* SiO2/Si(001) stack compressed biaxially by 1.5%, Si atom (bonded to 4 Si at 2.34 to 2.56 Å; 2.1 Å from the defect's centre; 6.3 Å into the Si from the interface) at a Si vacancy (charge -2; 7.7 Å into the Si from the interface) in a stack: HSE06 ΔSCF (remark: atoms' shifts narrowly missed their lab check; one small model of the interface; the frozen core made Si's shifts 12% too large in test molecules) Si 2p BE shift (zero at the mean line inside defect-free Si) -0.96 eV
* (001) face of bare monoclinic HfO2, ordered monolayer of the carboxylic acid C12H24O3 (R-COOH → RCOO* + H*, R = 11-hydroxyundecyl, H* on a surface anion), 2.53 molecules per nm², 2 per cell: rev-vdW-DF2 (remark: this kind of calculation missed its lab check; such changes were mostly too negative; the surface may rebuild to a lower form; includes a rearrangement of the surface) work function shift relative to the uncoated surface, from the vacuum potential step in the absence of band bending -1.73 eV
* α-cristobalite SiO2(101) with 4.9 single silanols per nm², band of the symmetric C-H stretch of CH2 bonded to C and O (3 modes per cell) at the reacting site after the step O-H* + Hf(OEt)4 → O-Hf(OEt)3* + EtOH, 1.6 nm² cell: DFT-PBEsol (remark: such values missed their lab check in r2SCAN+rVV10; the product may have lower forms) ω_harm (intensity-weighted mean) 2913 1/cm
* gaseous WClBr3, name: tribromochlorotungsten: binary-encounter-Bethe (BEB) theory on G0W0 levels//ωB97X-D3(BJ) (remark: not checked against measurements) total electron impact ionisation cross-section at 10 eV 0.340 Å², total electron impact ionisation cross-section at 12 eV 1.08 Å², total electron impact ionisation cross-section at 15 eV 4.53 Å², total electron impact ionisation cross-section at 20 eV 10.1 Å², total electron impact ionisation cross-section at 30 eV 16.6 Å², total electron impact ionisation cross-section at 50 eV 20.9 Å²
* elementary step CCF3* + * → CCF2* + F* on Rh(100): rev-vdW-DF2 d(C–F) at the transition state for the bond being cleaved 2.13 Å, TS imaginary mode frequency with a frozen slab (absolute value) 235 1/cm, net Bader charge of the adsorbate at the transition state -0.80 e, zero-point energy correction to the forward activation energy -0.05 eV
* wurtzite AlN (space group P63mc), Ge-for-Al substitution neighboring a S-for-N substitution (Ge(Al)–S(N)), charge -1, spin 1/2, about Cs symmetry, nucleus: Al with 4 N at 1.89 to 1.92 Å and 1 Ge at 2.58 Å, 2.58 Å from the atom with the most spin, mean of 2 alike: r2SCAN on HSE06 geometries (remark: the isotropic part lacks core polarization) isotropic component of the aluminum-27 hyperfine interaction 4.32 MHz, axial part b of the aluminum-27 hyperfine interaction (A∥ = A_iso + 2b) 5.86 MHz
* bare tetragonal SrTiO3(001), TiO2-ended, ordered monolayer of the amine C4H11N (R-NH2 → RNH2*, R = butyl): optB88-vdW on rev-vdW-DF2 geometries (remark: this kind of calculation missed its lab check) most favorable packing density by energy per molecule (3.3 or 4.95) 3.30 molecules/nm²
* V2N (space group P-31m), Cd on V's site, rich limits set by the pure elements or spontaneous vacancies, ignoring other compounds: optB86b-vdW on r2SCAN geometries (remark: not checked against measurements) defect formation energy of dissolved Cd, V-rich chemical potentials, bulk Cd reference 4.31 eV, defect formation energy of dissolved Cd, N-rich chemical potentials, bulk Cd reference 2.66 eV